Hf<sub>4</sub>PdAu (P4/mmm, No. 123) by DFT-r2SCAN => plasma energy 3.81 eV, root-mean-square Fermi velocity 4.17 ×10⁵ m/s, electrical resistivity times electron MFP 16.1 ×10⁻¹⁶ Ω m², minimum plasma frequency 2.91 eV, highest plasma frequency ω<sub>p</sub> in any direction 4.18 eV, resistivity–mean free path product along the best axis 13.8 ×10⁻¹⁶ Ω m²
TaRu<sub>6</sub>Ga<sub>5</sub> (Cmmm, No. 65) by DFT-r2SCAN => plasma energy 4.45 eV, root-mean-square Fermi velocity 3.90 ×10⁵ m/s, electrical resistivity times electron MFP 11.7 ×10⁻¹⁶ Ω m², minimum plasma frequency 3.97 eV, highest plasma frequency ω<sub>p</sub> in any direction 4.82 eV, resistivity–mean free path product along the best axis 10.6 ×10⁻¹⁶ Ω m²
La8Rh3Ir (Cm) by DFT-r2SCAN => plasma energy 2.90 eV, root-mean-square Fermi velocity 3.35 ×10⁵ m/s, electrical resistivity times electron MFP 21.2 ×10⁻¹⁶ Ω m², minimum plasma frequency 2.26 eV, highest plasma frequency ω<sub>p</sub> in any direction 3.75 eV, resistivity–mean free path product along the best axis 13.5 ×10⁻¹⁶ Ω m²
LiLa<sub>2</sub>Pt<sub>4</sub>Ge<sub>3</sub> (P-4m2, No. 115) by DFT-r2SCAN => plasma energy 3.75 eV, root-mean-square Fermi velocity 4.68 ×10⁵ m/s, electrical resistivity times electron MFP 17.5 ×10⁻¹⁶ Ω m², minimum plasma frequency 2.51 eV, highest plasma frequency ω<sub>p</sub> in any direction 4.24 eV, resistivity–mean free path product along the best axis 13.9 ×10⁻¹⁶ Ω m²
Pd<sub>9</sub>ZnAl<sub>2</sub> (P4/mmm, No. 123) by DFT-r2SCAN => plasma energy 5.25 eV, root-mean-square Fermi velocity 4.33 ×10⁵ m/s, electrical resistivity times electron MFP 9.19 ×10⁻¹⁶ Ω m², minimum plasma frequency 4.98 eV, highest plasma frequency ω<sub>p</sub> in any direction 5.38 eV, resistivity–mean free path product along the best axis 8.92 ×10⁻¹⁶ Ω m²
Ni<sub>3</sub>RuPt<sub>12</sub> (P4/mmm, No. 123) by DFT-r2SCAN => plasma energy 4.76 eV, root-mean-square Fermi velocity 3.20 ×10⁵ m/s, electrical resistivity times electron MFP 8.31 ×10⁻¹⁶ Ω m², minimum plasma frequency 4.15 eV, highest plasma frequency ω<sub>p</sub> in any direction 5.04 eV, resistivity–mean free path product along the best axis 7.32 ×10⁻¹⁶ Ω m²
Sc<sub>2</sub>PdCu (Fm-3m, No. 225) by DFT-r2SCAN => plasma energy 5.90 eV, root-mean-square Fermi velocity 5.89 ×10⁵ m/s, electrical resistivity times electron MFP 8.51 ×10⁻¹⁶ Ω m²
CoRh<sub>5</sub>Al<sub>6</sub> (Immm, No. 71) by DFT-r2SCAN => plasma energy 3.59 eV, root-mean-square Fermi velocity 4.87 ×10⁵ m/s, electrical resistivity times electron MFP 22.3 ×10⁻¹⁶ Ω m², minimum plasma frequency 3.50 eV, highest plasma frequency ω<sub>p</sub> in any direction 3.68 eV, resistivity–mean free path product along the best axis 19.1 ×10⁻¹⁶ Ω m²
Cu<sub>5</sub>AgAl<sub>6</sub> (P2/m, No. 10) by DFT-r2SCAN => plasma energy 5.80 eV, root-mean-square Fermi velocity 8.68 ×10⁵ m/s, electrical resistivity times electron MFP 14.1 ×10⁻¹⁶ Ω m², minimum plasma frequency 5.50 eV, highest plasma frequency ω<sub>p</sub> in any direction 6.29 eV, resistivity–mean free path product along the best axis 11.6 ×10⁻¹⁶ Ω m²
YCr2C2 (Fddd) by DFT-r2SCAN => plasma energy 1.98 eV, root-mean-square Fermi velocity 2.29 ×10⁵ m/s, electrical resistivity times electron MFP 31.0 ×10⁻¹⁶ Ω m², minimum plasma frequency 1.68 eV, highest plasma frequency ω<sub>p</sub> in any direction 2.29 eV, resistivity–mean free path product along the best axis 24.6 ×10⁻¹⁶ Ω m²
Ta<sub>6</sub>Cr<sub>7</sub> (R-3m, No. 166) by DFT-r2SCAN => plasma energy 2.94 eV, root-mean-square Fermi velocity 2.50 ×10⁵ m/s, electrical resistivity times electron MFP 16.0 ×10⁻¹⁶ Ω m², minimum plasma frequency 2.33 eV, highest plasma frequency ω<sub>p</sub> in any direction 3.20 eV, resistivity–mean free path product along the best axis 14.0 ×10⁻¹⁶ Ω m²
MnPd<sub>6</sub>Ga<sub>2</sub> (C2/m, No. 12) by DFT-r2SCAN => plasma energy 4.23 eV, root-mean-square Fermi velocity 4.76 ×10⁵ m/s, electrical resistivity times electron MFP 14.6 ×10⁻¹⁶ Ω m², minimum plasma frequency 4.02 eV, highest plasma frequency ω<sub>p</sub> in any direction 4.33 eV, resistivity–mean free path product along the best axis 13.1 ×10⁻¹⁶ Ω m²
La<sub>12</sub>InSi<sub>6</sub> (Im-3, No. 204) by DFT-r2SCAN => plasma energy 1.36 eV, root-mean-square Fermi velocity 2.23 ×10⁵ m/s, electrical resistivity times electron MFP 60.9 ×10⁻¹⁶ Ω m²
Yb<sub>2</sub>PtGe<sub>6</sub> (Amm2, No. 38) by DFT-r2SCAN => plasma energy 3.66 eV, root-mean-square Fermi velocity 4.23 ×10⁵ m/s, electrical resistivity times electron MFP 17.5 ×10⁻¹⁶ Ω m², minimum plasma frequency 2.02 eV, highest plasma frequency ω<sub>p</sub> in any direction 4.29 eV, resistivity–mean free path product along the best axis 12.9 ×10⁻¹⁶ Ω m²
Cu<sub>2</sub>Au<sub>4</sub>AlSb (R-3m, No. 166) by DFT-r2SCAN => plasma energy 6.45 eV, root-mean-square Fermi velocity 9.13 ×10⁵ m/s, electrical resistivity times electron MFP 11.3 ×10⁻¹⁶ Ω m², minimum plasma frequency 6.38 eV, highest plasma frequency ω<sub>p</sub> in any direction 6.59 eV, resistivity–mean free path product along the best axis 10.7 ×10⁻¹⁶ Ω m²
TaNiPd6 (I4/mmm) by DFT-r2SCAN => plasma energy 3.92 eV, root-mean-square Fermi velocity 5.04 ×10⁵ m/s, electrical resistivity times electron MFP 17.4 ×10⁻¹⁶ Ω m², minimum plasma frequency 3.67 eV, highest plasma frequency ω<sub>p</sub> in any direction 4.03 eV, resistivity–mean free path product along the best axis 16.7 ×10⁻¹⁶ Ω m²
SrNi<sub>4</sub>GeP<sub>2</sub> (P4/mmm, No. 123) by DFT-r2SCAN => plasma energy 4.29 eV, root-mean-square Fermi velocity 4.10 ×10⁵ m/s, electrical resistivity times electron MFP 11.3 ×10⁻¹⁶ Ω m², minimum plasma frequency 2.44 eV, highest plasma frequency ω<sub>p</sub> in any direction 4.96 eV, resistivity–mean free path product along the best axis 8.49 ×10⁻¹⁶ Ω m²
Hf<sub>6</sub>TaIn<sub>5</sub> (Cmmm, No. 65) by DFT-r2SCAN => plasma energy 2.54 eV, root-mean-square Fermi velocity 3.04 ×10⁵ m/s, electrical resistivity times electron MFP 24.8 ×10⁻¹⁶ Ω m², minimum plasma frequency 2.37 eV, highest plasma frequency ω<sub>p</sub> in any direction 2.72 eV, resistivity–mean free path product along the best axis 21.9 ×10⁻¹⁶ Ω m²
SrAu<sub>2</sub>Al<sub>2</sub> (P4/nmm, No. 129) by DFT-r2SCAN => plasma energy 4.97 eV, root-mean-square Fermi velocity 6.88 ×10⁵ m/s, electrical resistivity times electron MFP 14.1 ×10⁻¹⁶ Ω m², minimum plasma frequency 3.33 eV, highest plasma frequency ω<sub>p</sub> in any direction 5.62 eV, resistivity–mean free path product along the best axis 11.0 ×10⁻¹⁶ Ω m²
NbRh<sub>3</sub>Al<sub>2</sub> (P4/mmm, No. 123) by DFT-r2SCAN => plasma energy 5.40 eV, root-mean-square Fermi velocity 7.01 ×10⁵ m/s, electrical resistivity times electron MFP 12.2 ×10⁻¹⁶ Ω m², minimum plasma frequency 5.09 eV, highest plasma frequency ω<sub>p</sub> in any direction 5.54 eV, resistivity–mean free path product along the best axis 11.0 ×10⁻¹⁶ Ω m²
BaRh (R-3m) by r2SCAN+rVV10 => plasma energy 2.50 eV, root-mean-square Fermi velocity 2.80 ×10⁵ m/s, electrical resistivity times electron MFP 26.3 ×10⁻¹⁶ Ω m², minimum plasma frequency 1.46 eV, highest plasma frequency ω<sub>p</sub> in any direction 2.88 eV, resistivity–mean free path product along the best axis 19.0 ×10⁻¹⁶ Ω m²
ErPt3 (Pm-3m) by DFT-r2SCAN => plasma energy 5.03 eV, root-mean-square Fermi velocity 4.66 ×10⁵ m/s, electrical resistivity times electron MFP 10.6 ×10⁻¹⁶ Ω m²
Mn2GaN (C2/m) by DFT-r2SCAN => plasma energy 3.59 eV, root-mean-square Fermi velocity 3.75 ×10⁵ m/s, electrical resistivity times electron MFP 16.1 ×10⁻¹⁶ Ω m², minimum plasma frequency 3.00 eV, highest plasma frequency ω<sub>p</sub> in any direction 3.92 eV, resistivity–mean free path product along the best axis 12.5 ×10⁻¹⁶ Ω m²
Ba<sub>3</sub>PtO<sub>5</sub> (P4/mbm, No. 127) by DFT-r2SCAN => plasma energy 0.92 eV, root-mean-square Fermi velocity 0.87 ×10⁵ m/s, electrical resistivity times electron MFP 52.9 ×10⁻¹⁶ Ω m², minimum plasma frequency 0.85 eV, highest plasma frequency ω<sub>p</sub> in any direction 0.95 eV, resistivity–mean free path product along the best axis 49.8 ×10⁻¹⁶ Ω m²
SrAg<sub>3</sub>Zn (P6<sub>3</sub>/mmc, No. 194) by DFT-r2SCAN => plasma energy 4.85 eV, root-mean-square Fermi velocity 7.24 ×10⁵ m/s, electrical resistivity times electron MFP 16.7 ×10⁻¹⁶ Ω m², minimum plasma frequency 4.59 eV, highest plasma frequency ω<sub>p</sub> in any direction 4.98 eV, resistivity–mean free path product along the best axis 16.3 ×10⁻¹⁶ Ω m²
Ca<sub>8</sub>Pd<sub>2</sub>Ga (Cm, No. 8) by DFT-r2SCAN => plasma energy 2.24 eV, root-mean-square Fermi velocity 3.28 ×10⁵ m/s, electrical resistivity times electron MFP 34.5 ×10⁻¹⁶ Ω m², minimum plasma frequency 2.07 eV, highest plasma frequency ω<sub>p</sub> in any direction 2.43 eV, resistivity–mean free path product along the best axis 29.9 ×10⁻¹⁶ Ω m²
SrAuAl<sub>4</sub>Ge<sub>2</sub> (R-3m, No. 166) by DFT-r2SCAN => plasma energy 3.34 eV, root-mean-square Fermi velocity 7.50 ×10⁵ m/s, electrical resistivity times electron MFP 34.7 ×10⁻¹⁶ Ω m², minimum plasma frequency 2.65 eV, highest plasma frequency ω<sub>p</sub> in any direction 3.64 eV, resistivity–mean free path product along the best axis 28.8 ×10⁻¹⁶ Ω m²
SrFePdAl<sub>5</sub> (Imm2, No. 44) by DFT-r2SCAN => plasma energy 3.99 eV, root-mean-square Fermi velocity 5.77 ×10⁵ m/s, electrical resistivity times electron MFP 20.4 ×10⁻¹⁶ Ω m², minimum plasma frequency 3.38 eV, highest plasma frequency ω<sub>p</sub> in any direction 4.78 eV, resistivity–mean free path product along the best axis 14.0 ×10⁻¹⁶ Ω m²
ordered Ag<sub>3</sub>In<sub>1.5</sub>Al<sub>0.5</sub> (P2<sub>1</sub>/m, No. 11) by DFT-r2SCAN => plasma energy 6.17 eV, root-mean-square Fermi velocity 9.41 ×10⁵ m/s, electrical resistivity times electron MFP 13.1 ×10⁻¹⁶ Ω m², minimum plasma frequency 5.73 eV, highest plasma frequency ω<sub>p</sub> in any direction 6.67 eV, resistivity–mean free path product along the best axis 11.7 ×10⁻¹⁶ Ω m²
Hf<sub>3</sub>RhIr<sub>2</sub>Al<sub>3</sub> (P-62m, No. 189) by DFT-r2SCAN => plasma energy 3.62 eV, root-mean-square Fermi velocity 4.33 ×10⁵ m/s, electrical resistivity times electron MFP 18.0 ×10⁻¹⁶ Ω m², minimum plasma frequency 2.45 eV, highest plasma frequency ω<sub>p</sub> in any direction 5.22 eV, resistivity–mean free path product along the best axis 9.47 ×10⁻¹⁶ Ω m²
AcPd<sub>2</sub>F<sub>8</sub> (Immm, No. 71) by DFT-r2SCAN => plasma energy 2.49 eV, root-mean-square Fermi velocity 4.49 ×10⁵ m/s, electrical resistivity times electron MFP 38.2 ×10⁻¹⁶ Ω m², minimum plasma frequency 0.33 eV, highest plasma frequency ω<sub>p</sub> in any direction 4.28 eV, resistivity–mean free path product along the best axis 13.0 ×10⁻¹⁶ Ω m²
HfV<sub>4</sub>In (F-43m, No. 216) by DFT-r2SCAN => plasma energy 3.20 eV, root-mean-square Fermi velocity 2.69 ×10⁵ m/s, electrical resistivity times electron MFP 14.7 ×10⁻¹⁶ Ω m²